First-principles data

a single Os adatom on W(100)
functional: transition-state theory on PBEsol with r²SCAN+rVV10's prefactor
remark: the same calculation in r2SCAN+rVV10 missed its lab check on barriers
surface-diffusion hop rate per path, lowest-barrier direction, 25 °C: 1.8e-22 s⁻¹
surface-diffusion hop rate per path, lowest-barrier direction, 100 °C: 1.2e-15 s⁻¹
surface-diffusion hop rate per path, lowest-barrier direction, 250 °C: 7.7e-08 s⁻¹
surface-diffusion hop rate per path, lowest-barrier direction, 400 °C: 0.0016 s⁻¹

otherwise clean 1 ML Ge/Si(001)-(2×1), reaction SiHCl* → SiH* + Cl* (decomposition of an adsorbed fragment; the group's Cl moves to a surface Ge atom that is three or more bonds from its site) bridging neighbouring atoms of two dimers in one row (Ge and Ge), lateral cell area of 2.36 nm²
functional: r²SCAN+rVV10
remark: this method missed its lab check on barriers; the reference surface relaxed to a lower form
ΔE‡: 1.02 eV

the aqueous cleavage of the Ge-Si bond of GeH(SiH3)2-SiH3 (a cluster model of SiGe) by HF2⁻ with NH4⁺, 3 further explicit waters, etchant at 1 mol/L, its parts already together, direct path with no adduct
functional: ωB97M-V/C-PCM//B3LYP-D4
remark: this method missed its lab check; ωB97M-V's barriers for Ge and SiGe are far above those from measured etch rates
Δ‡G at 25 °C (greatest increase from the reactants or any preceding local minimum): 182.1 kJ/mol
log10 of the reaction rate per bond in 1/s from the Eyring equation at 25 °C with the preassociated etchant complex at 1 M: -19.1

non-crystalline Ga-Zn oxide of metal composition Ga:Zn = 2:1, O atom (neighbours Ga at 1.87 Å (which has 3 O), Zn at 1.87 Å (4 O), Zn at 1.96 Å (4 O); 3.17 Å from the defect) at an O vacancy holding one H (charge 0; as H on metal; the missing O was bonded to 3 Ga; nearest metals Ga at 1.7 Å, Ga at 2.0 Å, Ga at 2.0 Å, Zn at 3.5 Å and Ga at 3.5 Å)
functional: HSE06 on r²SCAN geometries
remark: a learned potential made the glass; this form is never the stable one in HSE06
s-orbital spin population in the atom's PAW sphere: 0.008 electrons
p-orbital spin population in the atom's PAW sphere: 0.067 electrons

4H-SiC [P63mc], Al–Sc complex (AlSi–ScSi), 4H polytype, charge -1, spin 1/2, on the hexagonal site of Si and the quasi-cubic site of Si, about Cs symmetry, nucleus: Al with 4 C at 1.95 to 1.99 Å, part of the defect, 1.99 Å from the atom with the most spin
functional: PBEsol on HSE06 geometries
remark: the isotropic part lacks core polarization
a_iso(²⁷Al): -16.0 MHz
axial part b of the aluminum-27 hyperfine interaction (A∥ = A_iso + 2b): 1.82 MHz

aqueous oxidation of the Si-H bond of SiH2(CH3)-H (a cluster model of hydrogen-rich SiC or SiCO) by HO2⁻, stepwise oxidation mechanism, 3 additional explicit waters, etchant concentration 1 mol/L
functional: ωB97M-V/SMD//B3LYP-D4
remark: this method missed its lab check
G(reactant complex) − G(separated reactants) at 25 °C: 19.5 kJ/mol
relative Gibbs energy of TS1 (Si-O formation, 25 °C, separated reactants taken as zero): 38.4 kJ/mol
G_rel of the intermediate (adduct, 25 °C, separated reactants as reference): 30.7 kJ/mol
free energy of the second transition state (H–O bond forming, Si–H and O–O bonds breaking, hydrogen transfer) with respect to the isolated reactants at 25 °C: 87.6 kJ/mol
Gibbs free energy of the product complex relative to the separated reactants at 25 °C: -425.0 kJ/mol

single interstitial La atom in a-Al3O3N, defect charge +3, ensemble average over cells
functional: DFT-r2SCAN
remark: a learned potential made the glass
Bader net charge q_B of La at the top of the migration barrier: 2.02 e
total spin moment at the transition state (TS) of the hop: 0.0 μB
nearest-neighbor distance of La at the transition state of migration: 2.19 Å
E_strain(TS) of the amorphous host, migration: 7.95 eV

isolated Cu adatom at the B-type step (triangular microfacet) on Zn(0001)
functional: DFT-PBEsol
remark: the same calculation in r2SCAN+rVV10 missed its lab check on barriers
energy barrier for adatom hops across the upper terrace: 0.041 eV
E_d for hopping along the lower side of the step edge: 0.358 eV
step-down diffusion barrier via the hopping mechanism, relative to the upper-edge site: 0.068 eV
additional step-edge barrier for hopping down, taken as descent saddle energy minus terrace saddle energy: 0.027 eV
energy barrier for an adatom at the upper step edge to descend by exchange with a step-edge atom: 0.030 eV
ES barrier for descent by exchange, E_saddle(step) − E_saddle(terrace): -0.011 eV

Al(CH3)3* → Al(CH3)2* + CH3* on I-precovered, Al-terminated Al3Ta(110) (5.7 I/nm²), lateral cell area: 1.4 nm²
functional: rev-vdW-DF2
remark: this method missed its lab check on clean surfaces' barriers; only an estimate, as no saddle converged; it binds differently on the clean surface; the clean surface's value is doubtful
ΔΔE_TS (covered − clean, each vs. gas phase): 0.60 eV

wurtzite GaN [P63mc], Al on Ga's site next to a vacancy of Ga, net spin 2 μB at charge +1 and 3 μB at charge 0, in a metastable form at charge +1
functional: HISS
remark: may be a broken-symmetry spin state; the spin is unsure; this method missed its lab check
charge-state transition level (0/1+) referenced to the VBM: 1.23 eV
charge-state transition level (0/1+) under the CBM: 2.83 eV

the transition state of the gas-phase ligand exchange B(CH3)3 + GeH4 → BH(CH3)2 + GeH3CH3, singlet path
functional: ωB97X-D3(BJ)
forming Ge–C bond length: 2.19 Å
Ge–C Mayer bond order (forming bond): 0.52

beta-Ga2O3 [C2/m], Sb substituting for Ga (SbGa), charge +1, spin 1/2, on the Ga site with 6 O at a mean 2.00 Å, about Cs symmetry, nucleus: Sb with 6 O at 2.05 to 2.17 Å, part of the defect and with the most spin
functional: r²SCAN on HSE06 geometries
remark: this charge is never the stable one
¹²¹Sb nuclear quadrupole coupling constant: -42.5 MHz
Voronoi spin population of the atom: 0.258 electrons

rutile SnO2, Y substituting for Sn (YSn), q = 0, S = 1/2, approximate Cs symmetry
functional: r²SCAN on HSE06 geometries
spin population summed over all O atoms: 1.03 electrons
spin population summed over all Sn atoms: -0.03 electrons
spin population summed over all Y atoms: -0.01 electrons

diamond-cubic Ge [Fd-3m], N on Ge's site next to interstitial O, at the measured lattice, charge -1, C1 symmetry, local vibrational mode: the 4th highest of 4
functional: DFT-r2SCAN
kinetic energy distribution (KED) fraction for the O atom in the defect: 0.56
kinetic energy fraction of the mode localized on a Ge neighbor at 1.76 Å from the defect O: 0.21
kinetic energy fraction of the mode localized on a Ge neighbor at 1.80 Å from the defect O: 0.20
angle between ⟨111⟩ and the displacement of the defect O atom: 18 degrees

gas-phase [Co(tmeda)Cl2] + Cl ⟶ [Co(CH3N(CH3)CH2CHN(CH3)CH3)Cl2] + HCl, tmeda: tetramethylethylenediamine
functional: r²SCAN-D4//ωB97X-D3(BJ)
remark: the same calculation in ωB97M-V missed its lab check on transition metals' reaction enthalpies; spin-contaminated
Δ_rH(298 K): -76.5 kJ/mol

MgO [Fm-3m], Ti–vacancy complex (TiMg–VO), minimum-energy configuration at every charge state
functional: DFT-HSE06
remark: the supercell may bias an open shell's anisotropy; not checked against measurements
P_min (q = 0), lowest principal value of the elastic dipole tensor P_ij (P > 0 for expansion): 3.6 eV
middle principal value of the elastic dipole tensor P_ij at q = 0 (positive = expands the crystal): 5.1 eV
largest principal value of the elastic dipole tensor in charge state 0 (positive for lattice expansion): 5.1 eV

C [Fd-3m], Be on C's site next to a vacancy of C, charge -3, spin 1/2, about Cs symmetry, nucleus: Be with 3 C at 1.78 to 1.82 Å, part of the defect, 2.2 Å from the atom with the most spin
functional: r²SCAN on HSE06 geometries
isotropic hyperfine coupling constant for ⁹Be: 8.99 MHz
dipolar hyperfine coupling constant T of ⁹Be (A∥ = a_iso + 2T): 0.53 MHz
C_Q(⁹Be): 0.34 MHz
Voronoi spin population of the atom: -0.006 electrons

gas-phase abstraction Mo(PhMe)2 + CH3 → Mo(cyclo[C(CH2)CHCHCHCHCH])(PhMe) + CH4
functional: PBE0-D3(BJ)//ωB97X-D3(BJ)
remark: the same calculation in ωB97M-V missed its lab check on activation energies
enthalpy of activation at 298 K (doublet pathway, from separated reactants): 34.9 kJ/mol

clean Cu(111) surface, C atom (in C8H24N4Ta; bonded to 3 H and N; one of 8 alike) of the adsorbed product of the step Ta(NMe2)5 → Ta(NMe2)4* + NMe2*, areal coverage of 1.14 per square nanometer
functional: RPBE ΔSCF on r²SCAN+rVV10 geometries
remark: not checked against measurements; the product may have lower forms; the hole is probably overscreened in this small cell
C 1s XPS chemical shift vs. C bonded to 3 H and N in gas-phase Ta[N(CH3)2]5 (adsorbate-free surface work function added): 0.25 eV

reaction Ni(iPr-dad)2* → Ni(CH3CH(CH3)NCHCHNC(CH3)CH3)(iPr-dad)* + H* on Ni/Si-terminated NiSi(111) precovered with 3.9 CH3 per nm², 1.54 nm² cell, iPr-dad: 1,4-diisopropyl-1,4-diazabutadiene
functional: harmonic transition-state theory on rev-vdW-DF2
remark: this method missed its lab check on clean surfaces' barriers; may be too fast, as any rise to the separated fragments isn't counted
log10 k_fwd (s⁻¹) at 200 °C: 5.9
log10 k_fwd (s⁻¹) at 300 °C: 6.9
log10 k_fwd (s⁻¹) at 400 °C: 7.6

B3-type ZnO:Ce with cation-site occupancies of 4.17% Ce and 4.17% compensating vacancies, relaxed lattice parameters and positions (zero stress), one Zn44Ce2O48 SQS, no configurational averaging
functional: r²SCAN+rVV10
average volume per cation: 23.41 Å³

isolated slab of 6 cation layers cleaved from bulk rutile TiO2 (P42/mnm) along the (110) plane, 2×1 cell, bare, La–F codoped (1 La for Ti, 1 F for O) per 38 Å² cell, dopants in the middle layers
functional: one-shot HSE06 on r²SCAN+rVV10 orbitals and geometries
remark: not checked against measurements
solution energy (taking up hexagonal La2O3 and HF and giving off rutile TiO2 and H2O): 1.064 eV per La

argutite (GeO2), As–F complex (AsGe–FO), charge +1, spin 1/2, about Cs symmetry, nucleus: O with 2 Ge at 1.86 to 1.93 Å and 1 As at 1.90 Å, 1.9 Å from the atom with the most spin
functional: DFT-HSE06
remark: this charge is never the stable one
¹⁷O HFC principal value A_ii (lowest in magnitude): -75.0 MHz
principal component of A(¹⁷O) with the second-largest magnitude: -75.4 MHz
principal component of A(¹⁷O) with the largest absolute value: -134 MHz
core contribution to the ¹⁷O Fermi contact term: 14.9 MHz

Si-H bond scission in Si(SiH3)F2-H by OH⁻ and N(CH3)4⁺ in aqueous solution (model of silicon), 3 additional explicit water molecules, 1 M preassociated etchant, associative pathway
functional: LC-ωPBE-D3(BJ)/SMD//B3LYP-D4
remark: this method missed its lab check; in ωB97M-V/SMD it lies below a neighboring minimum, so is no barrier from that side
G(TS3, 2 H transfers) − ΣG(isolated reactants) at 25 °C: 3.0 kJ/mol